## Sr2Ti2AsSbOF2 (I4mm, no. 107)
PBEsol+DMFT results
maximum long-time d-shell magnetic moment in the paramagnetic phase: 0.318 μ_B
largest instantaneous d-shell magnetic moment: 1.502 μ_B
ratio of the quasiparticle effective mass to the band mass: 1.437

## MnGaGe (P4/nmm, no. 129), substitutional Pt impurity at the Ga site, 1 out of 8
PBEsol+DMFT results
maximum long-time d-shell magnetic moment in the paramagnetic phase: 2.072 μ_B
largest instantaneous d-shell magnetic moment: 2.662 μ_B

## CaHf4S8 (R-3m), Mo substituting for Hf (site 1 of 2), 1 in 8
PBEsol+DMFT results
maximum long-time d-shell magnetic moment in the paramagnetic phase: 1.435 μ_B
largest instantaneous d-shell magnetic moment: 2.173 μ_B

## manganese aluminum (MnAl) (Pm-3m, no. 221), (110) surface plane, slab thickness = 6.2 Å
PBEsol+DMFT results
maximum long-time d-shell magnetic moment in the paramagnetic phase: 3.387 μ_B
largest instantaneous d-shell magnetic moment: 3.548 μ_B

## vanadium(III) oxyfluoride (VOF) (Pnma, no. 62), (100) surface plane, slab thickness = 10.5 Å
PBEsol+DMFT results
maximum long-time d-shell magnetic moment in the paramagnetic phase: 1.971 μ_B
largest instantaneous d-shell magnetic moment: 2.143 μ_B

## Hf4TiN5 (I4/m, no. 87), (110) surface plane, slab thickness = 14.9 Å
PBEsol+DMFT results
maximum long-time d-shell magnetic moment in the paramagnetic phase: 0.166 μ_B
largest instantaneous d-shell magnetic moment: 1.451 μ_B
ratio of the quasiparticle effective mass to the band mass: 1.084

## Mg2LaCo9 (R-3m, no. 166)
PBEsol+DMFT results
maximum long-time d-shell magnetic moment in the paramagnetic phase: 0.826 μ_B
largest instantaneous d-shell magnetic moment: 1.591 μ_B

## diiron phosphide (Fe2P) (Pnma, no. 62), (100) surface plane, slab thickness = 11.0 Å
PBEsol+DMFT results
maximum long-time d-shell magnetic moment in the paramagnetic phase: 1.730 μ_B
largest instantaneous d-shell magnetic moment: 2.281 μ_B
ratio of the quasiparticle effective mass to the band mass: 2.886